Relaxed structures from a DFT study of these cases:
- a 2-atom Mg cluster on bare C54-TiSi2(001)
- a single Mg adatom on bare C54-TiSi2(001)
- a 3-atom Mg cluster on bare C54-TiSi2(001)
- a 4-atom Mg cluster on bare C54-TiSi2(001)
- a 5-atom Mg cluster on bare C54-TiSi2(001)
- a 6-atom Mg cluster on bare C54-TiSi2(001)

They can include metastable forms and reference structures, such as a clean host or a free molecule. Learned potentials proposed many of the starting structures, and made any amorphous part.

A slab (Mg2Si64Ti32, net moment 0.9 μB), relaxed in r2SCAN+rVV10 with the first 48 atoms held:
98
Lattice="12.5473 0 0 -1.763 12.492 0 0 0 25" pbc="T T F"
Si 4.962 0.254 2
Ti 2.242 0.781 2
Si 12.07 1.307 2
Si 9.447 1.816 2
Ti 6.727 2.342 2
Si 4.008 2.869 2
Si 1.384 3.377 2
Ti 11.212 3.904 2
Si 8.493 4.43 2
Si 5.869 4.938 2
Ti 3.15 5.465 2
Si 0.43 5.992 2
Si 10.354 6.5 2
Ti 7.634 7.027 2
Si 4.915 7.553 2
Si 2.292 8.062 2
Ti -0.428 8.588 2
Si 9.4 9.115 2
Si 6.776 9.623 2
Ti 4.057 10.15 2
Si 1.338 10.676 2
Si -1.286 11.184 2
Ti 8.542 11.711 2
Si 5.822 12.238 2
Ti 0 0 4.127
Si 9.828 0.527 4.127
Si 7.204 1.035 4.127
Ti 4.485 1.562 4.127
Si 1.765 2.088 4.127
Si 11.689 2.596 4.127
Ti 8.97 3.123 4.127
Si 6.25 3.65 4.127
Si 3.627 4.158 4.127
Ti 0.907 4.684 4.127
Si 10.735 5.211 4.127
Si 8.111 5.719 4.127
Ti 5.392 6.246 4.127
Si 2.673 6.773 4.127
Si 0.049 7.281 4.127
Ti 9.877 7.807 4.127
Si 7.158 8.334 4.127
Si 4.534 8.842 4.127
Ti 1.814 9.369 4.127
Si -0.905 9.896 4.127
Si 9.019 10.404 4.127
Ti 6.299 10.93 4.127
Si 3.58 11.457 4.127
Si 0.956 11.965 4.127
Si 9.852 4.224 6.248
Ti 11.643 6.243 6.226
Si 0.895 8.28 6.246
Ti 8.115 9.373 6.232
Si 3.553 0.538 6.258
Si 0.899 1.057 6.264
Ti 10.758 1.568 6.339
Si 8.059 2.091 6.251
Si 5.425 2.528 6.325
Ti 2.712 3.1 6.311
Si -0.038 3.717 6.272
Ti 7.165 4.702 6.337
Si 4.478 5.179 6.277
Si 1.849 5.67 6.262
Si 8.912 6.829 6.275
Si 6.295 7.339 6.269
Si 10.82 8.786 6.288
Si 5.337 9.94 6.299
Si 2.768 10.398 6.291
Ti 0.043 10.919 6.336
Si 9.911 11.407 6.254
Si 7.272 11.899 6.277
Ti 4.53 12.477 6.272
Ti 3.597 7.799 6.353
Ti 8.763 0.823 8.339
Ti 2.173 11.723 8.326
Si 1.324 0.021 8.422
Si 11.373 0.008 8.382
Ti 0.221 2.36 8.355
Si 7.717 3.209 8.388
Si 10.192 3.166 8.386
Ti 4.949 3.834 8.4
Si 2.064 4.411 8.415
Si -0.515 5.045 8.438
Ti 9.322 5.56 8.383
Si 6.637 6.223 8.4
Si 4.12 6.308 8.402
Ti 1.394 6.951 8.38
Ti 5.738 8.641 8.43
Si 0.471 9.349 8.365
Ti 10.401 10.074 8.385
Si 6.043 1.196 8.495
Si 11.257 7.41 8.45
Si 8.461 8.202 8.459
Si 2.929 9.159 8.511
Si 7.736 10.568 8.458
Si 5.325 11.326 8.468
Si 2.795 2.106 8.778
Mg 3.761 10.634 10.528
Mg 4.344 0.983 10.588

A slab (Mg2Si64Ti32), relaxed in r2SCAN+rVV10 with the first 48 atoms held:
98
Lattice="12.5473 0 0 -1.763 12.492 0 0 0 25" pbc="T T F"
Si 4.962 0.254 2
Ti 2.242 0.781 2
Si 12.07 1.307 2
Si 9.447 1.816 2
Ti 6.727 2.342 2
Si 4.008 2.869 2
Si 1.384 3.377 2
Ti 11.212 3.904 2
Si 8.493 4.43 2
Si 5.869 4.938 2
Ti 3.15 5.465 2
Si 0.43 5.992 2
Si 10.354 6.5 2
Ti 7.634 7.027 2
Si 4.915 7.553 2
Si 2.292 8.062 2
Ti -0.428 8.588 2
Si 9.4 9.115 2
Si 6.776 9.623 2
Ti 4.057 10.15 2
Si 1.338 10.676 2
Si -1.286 11.184 2
Ti 8.542 11.711 2
Si 5.822 12.238 2
Ti 0 0 4.127
Si 9.828 0.527 4.127
Si 7.204 1.035 4.127
Ti 4.485 1.562 4.127
Si 1.765 2.088 4.127
Si 11.689 2.596 4.127
Ti 8.97 3.123 4.127
Si 6.25 3.65 4.127
Si 3.627 4.158 4.127
Ti 0.907 4.684 4.127
Si 10.735 5.211 4.127
Si 8.111 5.719 4.127
Ti 5.392 6.246 4.127
Si 2.673 6.773 4.127
Si 0.049 7.281 4.127
Ti 9.877 7.807 4.127
Si 7.158 8.334 4.127
Si 4.534 8.842 4.127
Ti 1.814 9.369 4.127
Si -0.905 9.896 4.127
Si 9.019 10.404 4.127
Ti 6.299 10.93 4.127
Si 3.58 11.457 4.127
Si 0.956 11.965 4.127
Ti 2.69 3.117 6.241
Ti -0.874 6.249 6.24
Si 0.918 8.284 6.25
Ti 8.097 9.376 6.224
Si 3.53 0.575 6.287
Si 0.896 1.062 6.255
Si 8.057 2.078 6.278
Si 5.439 2.55 6.305
Si -0.039 3.707 6.284
Si 9.863 4.208 6.267
Si 4.482 5.149 6.281
Si 1.876 5.657 6.286
Si 8.917 6.832 6.293
Si 6.322 7.283 6.28
Si 10.826 8.784 6.293
Si 5.358 9.93 6.262
Si 2.722 10.431 6.261
Ti 0.034 10.919 6.334
Si 9.891 11.416 6.26
Si 7.234 11.919 6.274
Ti 4.507 12.475 6.254
Ti 10.756 1.573 6.353
Ti 7.181 4.692 6.361
Ti 3.622 7.787 6.362
Si 11.282 0.03 8.379
Ti 8.617 0.71 8.383
Si 5.785 1.149 8.442
Ti 0.325 2.363 8.375
Si 10.24 3.132 8.417
Si 7.685 3.157 8.438
Ti 4.955 3.795 8.445
Si 2.197 4.305 8.446
Si -0.403 5.053 8.444
Ti 9.412 5.565 8.413
Si 4.277 6.289 8.4
Ti 1.487 6.976 8.382
Ti 5.762 8.63 8.363
Si 3.043 9.316 8.391
Si 0.526 9.374 8.371
Ti 10.4 10.081 8.387
Si 5.051 11.215 8.394
Ti 2.133 11.725 8.371
Si -0.519 12.44 8.381
Si 3.036 1.926 8.47
Si 6.847 6.256 8.537
Si 11.341 7.429 8.485
Si 8.458 8.23 8.452
Si 7.652 10.553 8.453
Mg 6.964 1.776 10.707
Mg 7.297 4.684 10.651

A slab (Mg2Si64Ti32), relaxed in RPBE with the first 48 atoms held:
98
Lattice="12.5473 0 0 -1.763 12.492 0 0 0 25" pbc="T T F"
Si 4.962 0.254 2
Ti 2.242 0.781 2
Si 12.07 1.307 2
Si 9.447 1.816 2
Ti 6.727 2.342 2
Si 4.008 2.869 2
Si 1.384 3.377 2
Ti 11.212 3.904 2
Si 8.493 4.43 2
Si 5.869 4.938 2
Ti 3.15 5.465 2
Si 0.43 5.992 2
Si 10.354 6.5 2
Ti 7.634 7.027 2
Si 4.915 7.553 2
Si 2.292 8.062 2
Ti -0.428 8.588 2
Si 9.4 9.115 2
Si 6.776 9.623 2
Ti 4.057 10.15 2
Si 1.338 10.676 2
Si -1.286 11.184 2
Ti 8.542 11.711 2
Si 5.822 12.238 2
Ti 0 0 4.127
Si 9.828 0.527 4.127
Si 7.204 1.035 4.127
Ti 4.485 1.562 4.127
Si 1.765 2.088 4.127
Si 11.689 2.596 4.127
Ti 8.97 3.123 4.127
Si 6.25 3.65 4.127
Si 3.627 4.158 4.127
Ti 0.907 4.684 4.127
Si 10.735 5.211 4.127
Si 8.111 5.719 4.127
Ti 5.392 6.246 4.127
Si 2.673 6.773 4.127
Si 0.049 7.281 4.127
Ti 9.877 7.807 4.127
Si 7.158 8.334 4.127
Si 4.534 8.842 4.127
Ti 1.814 9.369 4.127
Si -0.905 9.896 4.127
Si 9.019 10.404 4.127
Ti 6.299 10.93 4.127
Si 3.58 11.457 4.127
Si 0.956 11.965 4.127
Si 3.531 0.557 6.311
Si 0.922 1.055 6.319
Si 8.042 2.065 6.305
Si 5.418 2.551 6.341
Si -0.046 3.708 6.347
Si 9.899 4.161 6.346
Ti 7.175 4.679 6.349
Si 4.471 5.206 6.308
Si 1.841 5.713 6.307
Ti 11.651 6.251 6.31
Si 8.933 6.8 6.329
Si 6.31 7.298 6.304
Ti 3.607 7.823 6.332
Si 0.884 8.333 6.295
Si 10.82 8.811 6.31
Ti 8.084 9.36 6.278
Si 5.357 9.933 6.324
Si 2.746 10.425 6.283
Ti 0.024 10.937 6.341
Si 9.868 11.425 6.29
Si 7.245 11.917 6.327
Ti 4.513 12.483 6.264
Ti 10.764 1.557 6.366
Ti 2.693 3.127 6.358
Si 11.24 0.049 8.421
Si 4.152 6.39 8.443
Si 3.121 9.284 8.433
Si 0.553 9.513 8.433
Ti 8.531 0.705 8.471
Si 5.845 1.175 8.513
Si 3.243 1.808 8.547
Ti 0.294 2.333 8.461
Si 10.151 2.937 8.549
Si 7.648 3.203 8.468
Ti 4.978 3.885 8.491
Si 2.194 4.521 8.473
Ti 9.364 5.501 8.49
Si 6.693 6.149 8.457
Ti 1.483 7.08 8.461
Si 11.199 7.555 8.483
Si 8.498 8.161 8.524
Ti 5.788 8.629 8.478
Ti 10.386 10.106 8.47
Si 7.661 10.57 8.511
Si 4.909 11.262 8.49
Ti 2.205 11.724 8.45
Si -0.509 12.37 8.493
Si -0.424 5.226 8.679
Mg 2.038 3.035 10.756
Mg 11.521 3.684 10.77

A slab (Mg2Si64Ti32), relaxed in PBEsol with the first 48 atoms held:
98
Lattice="12.5473 0 0 -1.763 12.492 0 0 0 25" pbc="T T F"
Si 4.962 0.254 2
Ti 2.242 0.781 2
Si 12.07 1.307 2
Si 9.447 1.816 2
Ti 6.727 2.342 2
Si 4.008 2.869 2
Si 1.384 3.377 2
Ti 11.212 3.904 2
Si 8.493 4.43 2
Si 5.869 4.938 2
Ti 3.15 5.465 2
Si 0.43 5.992 2
Si 10.354 6.5 2
Ti 7.634 7.027 2
Si 4.915 7.553 2
Si 2.292 8.062 2
Ti -0.428 8.588 2
Si 9.4 9.115 2
Si 6.776 9.623 2
Ti 4.057 10.15 2
Si 1.338 10.676 2
Si -1.286 11.184 2
Ti 8.542 11.711 2
Si 5.822 12.238 2
Ti 0 0 4.127
Si 9.828 0.527 4.127
Si 7.204 1.035 4.127
Ti 4.485 1.562 4.127
Si 1.765 2.088 4.127
Si 11.689 2.596 4.127
Ti 8.97 3.123 4.127
Si 6.25 3.65 4.127
Si 3.627 4.158 4.127
Ti 0.907 4.684 4.127
Si 10.735 5.211 4.127
Si 8.111 5.719 4.127
Ti 5.392 6.246 4.127
Si 2.673 6.773 4.127
Si 0.049 7.281 4.127
Ti 9.877 7.807 4.127
Si 7.158 8.334 4.127
Si 4.534 8.842 4.127
Ti 1.814 9.369 4.127
Si -0.905 9.896 4.127
Si 9.019 10.404 4.127
Ti 6.299 10.93 4.127
Si 3.58 11.457 4.127
Si 0.956 11.965 4.127
Si 0.898 8.327 6.249
Ti 8.086 9.362 6.242
Si 2.733 10.427 6.239
Si 9.883 11.422 6.248
Ti 4.515 12.479 6.229
Si 3.542 0.55 6.267
Si 0.911 1.063 6.271
Ti 10.765 1.556 6.327
Si 8.057 2.059 6.258
Si 5.411 2.553 6.298
Ti 2.695 3.126 6.322
Si -0.039 3.713 6.311
Si 9.887 4.168 6.292
Ti 7.175 4.678 6.317
Si 4.486 5.197 6.264
Si 1.831 5.718 6.258
Ti 11.648 6.258 6.263
Si 8.943 6.797 6.284
Si 6.297 7.305 6.255
Ti 3.608 7.822 6.3
Si 10.81 8.817 6.265
Si 5.368 9.927 6.279
Ti 0.026 10.936 6.31
Si 7.239 11.922 6.283
Si 3.127 9.285 8.349
Si 11.237 0.049 8.35
Ti 8.526 0.718 8.386
Si 5.845 1.184 8.429
Ti 0.293 2.326 8.378
Si 10.165 2.944 8.441
Si 7.645 3.194 8.38
Ti 4.96 3.883 8.404
Si 2.19 4.532 8.394
Ti 9.381 5.499 8.403
Si 6.701 6.157 8.367
Si 4.149 6.384 8.363
Ti 1.474 7.071 8.371
Si 11.196 7.556 8.401
Si 8.516 8.14 8.43
Ti 5.803 8.622 8.391
Si 0.551 9.498 8.354
Ti 10.377 10.11 8.384
Si 7.645 10.591 8.419
Si 4.934 11.244 8.403
Ti 2.224 11.719 8.364
Si -0.498 12.383 8.402
Si 3.262 1.786 8.46
Si -0.417 5.202 8.543
Mg 2.049 3.007 10.595
Mg 11.544 3.689 10.609

A slab (Mg3Si64Ti32), relaxed in r2SCAN+rVV10 with the first 48 atoms held:
99
Lattice="12.5473 0 0 -1.763 12.492 0 0 0 25" pbc="T T F"
Si 4.962 0.254 2
Ti 2.242 0.781 2
Si 12.07 1.307 2
Si 9.447 1.816 2
Ti 6.727 2.342 2
Si 4.008 2.869 2
Si 1.384 3.377 2
Ti 11.212 3.904 2
Si 8.493 4.43 2
Si 5.869 4.938 2
Ti 3.15 5.465 2
Si 0.43 5.992 2
Si 10.354 6.5 2
Ti 7.634 7.027 2
Si 4.915 7.553 2
Si 2.292 8.062 2
Ti -0.428 8.588 2
Si 9.4 9.115 2
Si 6.776 9.623 2
Ti 4.057 10.15 2
Si 1.338 10.676 2
Si -1.286 11.184 2
Ti 8.542 11.711 2
Si 5.822 12.238 2
Ti 0 0 4.127
Si 9.828 0.527 4.127
Si 7.204 1.035 4.127
Ti 4.485 1.562 4.127
Si 1.765 2.088 4.127
Si 11.689 2.596 4.127
Ti 8.97 3.123 4.127
Si 6.25 3.65 4.127
Si 3.627 4.158 4.127
Ti 0.907 4.684 4.127
Si 10.735 5.211 4.127
Si 8.111 5.719 4.127
Ti 5.392 6.246 4.127
Si 2.673 6.773 4.127
Si 0.049 7.281 4.127
Ti 9.877 7.807 4.127
Si 7.158 8.334 4.127
Si 4.534 8.842 4.127
Ti 1.814 9.369 4.127
Si -0.905 9.896 4.127
Si 9.019 10.404 4.127
Ti 6.299 10.93 4.127
Si 3.58 11.457 4.127
Si 0.956 11.965 4.127
Ti 6.257 0.01 6.227
Si 8.03 2.086 6.248
Ti 2.693 3.113 6.234
Si 4.477 5.155 6.25
Si 0.918 8.318 6.248
Si 3.529 0.571 6.283
Si 0.91 1.062 6.259
Ti 10.756 1.566 6.321
Si 5.426 2.559 6.279
Si -0.033 3.68 6.266
Si 9.892 4.195 6.271
Ti 7.173 4.666 6.268
Si 1.86 5.662 6.279
Ti -0.85 6.236 6.255
Si 8.936 6.786 6.313
Si 6.328 7.257 6.301
Ti 3.613 7.794 6.34
Si 10.814 8.794 6.317
Ti 8.078 9.373 6.332
Si 5.364 9.939 6.32
Si 2.726 10.433 6.256
Ti 0.024 10.934 6.333
Si 9.853 11.433 6.282
Si 7.241 11.965 6.277
Si 7.683 3.3 8.336
Si 11.27 0.096 8.379
Ti 8.541 0.822 8.393
Si 5.829 1.198 8.429
Si 3.081 1.9 8.435
Ti 0.381 2.381 8.393
Si 10.233 3.02 8.377
Ti 4.958 3.81 8.406
Si 2.28 4.326 8.441
Si -0.32 4.963 8.381
Si 6.667 5.96 8.401
Si 4.134 6.256 8.377
Ti 1.505 7.015 8.365
Si 11.349 7.45 8.444
Ti 5.818 8.592 8.445
Si 3.108 9.326 8.381
Si 0.58 9.435 8.373
Ti 2.198 11.753 8.389
Si -0.483 12.442 8.387
Ti 9.41 5.477 8.47
Si 8.601 8.027 8.465
Ti 10.412 10.13 8.463
Si 7.475 10.774 8.462
Si 4.929 11.344 8.452
Mg 7.481 6.745 10.695
Mg 10.235 7.707 10.742
Mg 8.081 9.569 10.694

A slab (Mg3Si64Ti32), relaxed in r2SCAN+rVV10 with the first 48 atoms held:
99
Lattice="12.5473 0 0 -1.763 12.492 0 0 0 25" pbc="T T F"
Si 4.962 0.254 2
Ti 2.242 0.781 2
Si 12.07 1.307 2
Si 9.447 1.816 2
Ti 6.727 2.342 2
Si 4.008 2.869 2
Si 1.384 3.377 2
Ti 11.212 3.904 2
Si 8.493 4.43 2
Si 5.869 4.938 2
Ti 3.15 5.465 2
Si 0.43 5.992 2
Si 10.354 6.5 2
Ti 7.634 7.027 2
Si 4.915 7.553 2
Si 2.292 8.062 2
Ti -0.428 8.588 2
Si 9.4 9.115 2
Si 6.776 9.623 2
Ti 4.057 10.15 2
Si 1.338 10.676 2
Si -1.286 11.184 2
Ti 8.542 11.711 2
Si 5.822 12.238 2
Ti 0 0 4.127
Si 9.828 0.527 4.127
Si 7.204 1.035 4.127
Ti 4.485 1.562 4.127
Si 1.765 2.088 4.127
Si 11.689 2.596 4.127
Ti 8.97 3.123 4.127
Si 6.25 3.65 4.127
Si 3.627 4.158 4.127
Ti 0.907 4.684 4.127
Si 10.735 5.211 4.127
Si 8.111 5.719 4.127
Ti 5.392 6.246 4.127
Si 2.673 6.773 4.127
Si 0.049 7.281 4.127
Ti 9.877 7.807 4.127
Si 7.158 8.334 4.127
Si 4.534 8.842 4.127
Ti 1.814 9.369 4.127
Si -0.905 9.896 4.127
Si 9.019 10.404 4.127
Ti 6.299 10.93 4.127
Si 3.58 11.457 4.127
Si 0.956 11.965 4.127
Ti 6.273 0.003 6.233
Ti 11.66 6.244 6.239
Ti 8.1 9.371 6.239
Si 9.874 11.418 6.246
Si 3.537 0.571 6.268
Si 0.904 1.062 6.255
Ti 10.755 1.554 6.333
Si 8.057 2.068 6.255
Si 5.421 2.575 6.303
Ti 2.68 3.117 6.251
Si -0.055 3.696 6.274
Si 9.874 4.186 6.258
Ti 7.19 4.68 6.297
Si 4.461 5.201 6.32
Si 1.874 5.678 6.312
Si 8.928 6.822 6.28
Si 6.307 7.308 6.286
Si 0.907 8.283 6.273
Si 10.834 8.789 6.283
Si 5.345 9.927 6.317
Si 2.746 10.408 6.28
Ti 0.028 10.928 6.33
Si 7.233 11.914 6.296
Ti 3.608 7.808 6.354
Si 11.244 0.014 8.366
Ti 8.572 0.751 8.392
Si 3.193 1.862 8.397
Ti 0.299 2.343 8.363
Si 10.203 3.064 8.384
Si 7.685 3.223 8.356
Si 2.144 4.265 8.444
Si -0.462 5.017 8.432
Ti 9.375 5.506 8.402
Si 6.777 6.105 8.376
Si 11.218 7.462 8.433
Si 8.549 8.144 8.417
Si 0.567 9.444 8.363
Ti 10.412 10.102 8.384
Si 4.911 11.292 8.433
Ti 2.179 11.756 8.372
Si -0.535 12.425 8.38
Si 5.846 1.18 8.456
Ti 5.029 3.877 8.471
Si 4.18 6.385 8.475
Ti 1.42 6.978 8.476
Ti 5.815 8.617 8.491
Si 3.119 9.309 8.498
Si 7.665 10.586 8.451
Mg 3.056 5.104 10.688
Mg 3.58 7.936 10.689
Mg 5.802 6.075 10.761

A slab (Mg3Si64Ti32, net moment 1.3 μB), relaxed in r2SCAN+rVV10 with the first 48 atoms held:
99
Lattice="12.5473 0 0 -1.763 12.492 0 0 0 25" pbc="T T F"
Si 4.962 0.254 2
Ti 2.242 0.781 2
Si 12.07 1.307 2
Si 9.447 1.816 2
Ti 6.727 2.342 2
Si 4.008 2.869 2
Si 1.384 3.377 2
Ti 11.212 3.904 2
Si 8.493 4.43 2
Si 5.869 4.938 2
Ti 3.15 5.465 2
Si 0.43 5.992 2
Si 10.354 6.5 2
Ti 7.634 7.027 2
Si 4.915 7.553 2
Si 2.292 8.062 2
Ti -0.428 8.588 2
Si 9.4 9.115 2
Si 6.776 9.623 2
Ti 4.057 10.15 2
Si 1.338 10.676 2
Si -1.286 11.184 2
Ti 8.542 11.711 2
Si 5.822 12.238 2
Ti 0 0 4.127
Si 9.828 0.527 4.127
Si 7.204 1.035 4.127
Ti 4.485 1.562 4.127
Si 1.765 2.088 4.127
Si 11.689 2.596 4.127
Ti 8.97 3.123 4.127
Si 6.25 3.65 4.127
Si 3.627 4.158 4.127
Ti 0.907 4.684 4.127
Si 10.735 5.211 4.127
Si 8.111 5.719 4.127
Ti 5.392 6.246 4.127
Si 2.673 6.773 4.127
Si 0.049 7.281 4.127
Ti 9.877 7.807 4.127
Si 7.158 8.334 4.127
Si 4.534 8.842 4.127
Ti 1.814 9.369 4.127
Si -0.905 9.896 4.127
Si 9.019 10.404 4.127
Ti 6.299 10.93 4.127
Si 3.58 11.457 4.127
Si 0.956 11.965 4.127
Ti 2.69 3.122 6.231
Si 9.89 4.215 6.248
Ti -0.87 6.258 6.229
Si 3.535 0.579 6.29
Si 0.9 1.082 6.257
Ti 10.75 1.574 6.337
Si 8.029 2.095 6.293
Si 5.454 2.539 6.3
Si -0.033 3.708 6.29
Ti 7.183 4.681 6.335
Si 4.487 5.147 6.254
Si 1.863 5.66 6.281
Si 8.932 6.814 6.273
Si 6.311 7.296 6.255
Ti 3.606 7.787 6.348
Si 0.913 8.293 6.252
Si 10.812 8.802 6.294
Ti 8.094 9.372 6.269
Si 5.35 9.918 6.269
Si 2.72 10.425 6.263
Ti 0.024 10.931 6.343
Si 9.865 11.455 6.298
Si 7.249 11.914 6.275
Ti 4.516 12.482 6.285
Ti 8.643 0.773 8.333
Ti 0.411 2.426 8.395
Si 10.297 3.126 8.353
Ti 5.058 3.85 8.411
Si -0.469 5.078 8.448
Ti 9.384 5.542 8.401
Si 4.126 6.243 8.38
Si 6.66 6.157 8.373
Ti 1.451 6.958 8.376
Si 8.523 8.083 8.418
Ti 5.713 8.575 8.376
Si 3.019 9.302 8.394
Si 0.509 9.371 8.381
Ti 10.39 10.112 8.396
Si 5.065 11.175 8.412
Ti 2.113 11.707 8.377
Si -0.518 12.473 8.381
Si 11.305 0.135 8.477
Si 5.683 1.151 8.493
Si 3.116 1.949 8.455
Si 7.813 3.31 8.513
Si 2.329 4.31 8.453
Si 11.292 7.434 8.46
Si 7.643 10.406 8.593
Mg 7.216 1.722 10.652
Mg 7.959 12.034 10.702
Mg 8.354 0.621 13.259

A slab (Mg3Si64Ti32, net moment 1.2 μB), relaxed in r2SCAN+rVV10 with the first 48 atoms held:
99
Lattice="12.5473 0 0 -1.763 12.492 0 0 0 25" pbc="T T F"
Si 4.962 0.254 2
Ti 2.242 0.781 2
Si 12.07 1.307 2
Si 9.447 1.816 2
Ti 6.727 2.342 2
Si 4.008 2.869 2
Si 1.384 3.377 2
Ti 11.212 3.904 2
Si 8.493 4.43 2
Si 5.869 4.938 2
Ti 3.15 5.465 2
Si 0.43 5.992 2
Si 10.354 6.5 2
Ti 7.634 7.027 2
Si 4.915 7.553 2
Si 2.292 8.062 2
Ti -0.428 8.588 2
Si 9.4 9.115 2
Si 6.776 9.623 2
Ti 4.057 10.15 2
Si 1.338 10.676 2
Si -1.286 11.184 2
Ti 8.542 11.711 2
Si 5.822 12.238 2
Ti 0 0 4.127
Si 9.828 0.527 4.127
Si 7.204 1.035 4.127
Ti 4.485 1.562 4.127
Si 1.765 2.088 4.127
Si 11.689 2.596 4.127
Ti 8.97 3.123 4.127
Si 6.25 3.65 4.127
Si 3.627 4.158 4.127
Ti 0.907 4.684 4.127
Si 10.735 5.211 4.127
Si 8.111 5.719 4.127
Ti 5.392 6.246 4.127
Si 2.673 6.773 4.127
Si 0.049 7.281 4.127
Ti 9.877 7.807 4.127
Si 7.158 8.334 4.127
Si 4.534 8.842 4.127
Ti 1.814 9.369 4.127
Si -0.905 9.896 4.127
Si 9.019 10.404 4.127
Ti 6.299 10.93 4.127
Si 3.58 11.457 4.127
Si 0.956 11.965 4.127
Ti 6.286 0.002 6.228
Si 3.576 0.51 6.246
Si 8.075 2.043 6.247
Si 1.854 5.802 6.247
Si 6.25 7.38 6.249
Ti 3.555 7.858 6.244
Si 0.844 8.38 6.232
Ti 8.079 9.392 6.241
Ti 0.023 10.918 6.223
Si 0.988 0.98 6.314
Ti 10.805 1.526 6.344
Si 5.412 2.563 6.316
Si -0.09 3.639 6.302
Si 9.904 4.178 6.316
Ti 7.124 4.704 6.313
Ti 11.669 6.211 6.327
Si 8.907 6.814 6.277
Si 10.818 8.774 6.271
Si 5.346 9.929 6.266
Si 2.769 10.392 6.273
Si 9.87 11.412 6.28
Si 7.276 11.949 6.282
Ti 2.688 3.178 6.415
Si 4.403 5.306 6.394
Si 1.109 4.719 8.223
Ti 8.607 0.762 8.443
Si 5.907 1.241 8.441
Si 3.201 1.528 8.421
Si 10.137 2.955 8.386
Si 7.588 3.134 8.378
Ti 5.095 3.939 8.422
Ti 8.943 5.412 8.395
Si 6.425 6.246 8.355
Ti 1.172 7.234 8.368
Si 8.443 8.101 8.392
Ti 5.807 8.712 8.433
Si 3.083 9.11 8.418
Ti 10.441 10.031 8.359
Si 7.675 10.703 8.397
Si 5.033 11.257 8.359
Ti 2.401 11.711 8.405
Si 11.39 0.045 8.481
Ti 0.5 2.239 8.471
Si 10.821 7.36 8.485
Si 0.619 9.839 8.485
Si -0.325 12.104 8.45
Si 3.904 6.759 8.574
Si 2.749 3.514 9.41
Mg 11.485 4.924 9.725
Mg 10.98 1.675 10.61
Mg 8.793 3.591 10.761

A slab (Mg3Si64Ti32), relaxed in RPBE with the first 48 atoms held:
99
Lattice="12.5473 0 0 -1.763 12.492 0 0 0 25" pbc="T T F"
Si 4.962 0.254 2
Ti 2.242 0.781 2
Si 12.07 1.307 2
Si 9.447 1.816 2
Ti 6.727 2.342 2
Si 4.008 2.869 2
Si 1.384 3.377 2
Ti 11.212 3.904 2
Si 8.493 4.43 2
Si 5.869 4.938 2
Ti 3.15 5.465 2
Si 0.43 5.992 2
Si 10.354 6.5 2
Ti 7.634 7.027 2
Si 4.915 7.553 2
Si 2.292 8.062 2
Ti -0.428 8.588 2
Si 9.4 9.115 2
Si 6.776 9.623 2
Ti 4.057 10.15 2
Si 1.338 10.676 2
Si -1.286 11.184 2
Ti 8.542 11.711 2
Si 5.822 12.238 2
Ti 0 0 4.127
Si 9.828 0.527 4.127
Si 7.204 1.035 4.127
Ti 4.485 1.562 4.127
Si 1.765 2.088 4.127
Si 11.689 2.596 4.127
Ti 8.97 3.123 4.127
Si 6.25 3.65 4.127
Si 3.627 4.158 4.127
Ti 0.907 4.684 4.127
Si 10.735 5.211 4.127
Si 8.111 5.719 4.127
Ti 5.392 6.246 4.127
Si 2.673 6.773 4.127
Si 0.049 7.281 4.127
Ti 9.877 7.807 4.127
Si 7.158 8.334 4.127
Si 4.534 8.842 4.127
Ti 1.814 9.369 4.127
Si -0.905 9.896 4.127
Si 9.019 10.404 4.127
Ti 6.299 10.93 4.127
Si 3.58 11.457 4.127
Si 0.956 11.965 4.127
Ti 6.263 0.005 6.272
Si 3.533 0.553 6.319
Si 0.919 1.047 6.306
Ti 10.757 1.565 6.323
Si 8.027 2.096 6.298
Si 5.425 2.567 6.321
Ti 2.693 3.113 6.285
Si -0.034 3.671 6.306
Si 9.9 4.177 6.319
Ti 7.172 4.671 6.291
Si 4.463 5.182 6.302
Si 1.856 5.677 6.316
Ti -0.856 6.241 6.294
Si 6.334 7.258 6.344
Ti 3.611 7.796 6.347
Si 0.903 8.33 6.293
Si 2.741 10.416 6.299
Ti 0.025 10.934 6.34
Si 9.845 11.446 6.329
Si 7.24 11.965 6.323
Si 8.935 6.78 6.356
Si 10.811 8.814 6.353
Ti 8.081 9.372 6.367
Si 5.363 9.925 6.359
Si 7.666 3.348 8.423
Si -0.358 4.949 8.446
Si 3.121 9.264 8.448
Si 0.549 9.487 8.44
Si 11.23 0.163 8.452
Ti 8.523 0.824 8.479
Si 5.802 1.224 8.487
Si 3.119 1.838 8.478
Ti 0.411 2.373 8.477
Si 10.257 2.946 8.455
Ti 4.931 3.829 8.485
Si 2.255 4.374 8.49
Si 6.698 5.926 8.481
Si 4.147 6.345 8.459
Ti 1.473 7.019 8.453
Si 11.318 7.488 8.501
Si 8.596 8.024 8.544
Ti 5.827 8.584 8.545
Si 7.537 10.754 8.548
Si 4.953 11.303 8.506
Ti 2.212 11.728 8.476
Si -0.485 12.377 8.459
Ti 9.432 5.462 8.554
Ti 10.385 10.141 8.56
Mg 8.055 9.551 10.847
Mg 7.471 6.695 10.854
Mg 10.275 7.699 10.897
